rev-vdW-DF2 run on H2S adsorption complex on clean Ru(10-10), molecular adsorbate, areal density 1.09 nm⁻² (remark: at best metastable, as a reacted form is lower in r2SCAN+rVV10) finished: closest bonding distance of adsorbate S to surface Ru = 2.33 Å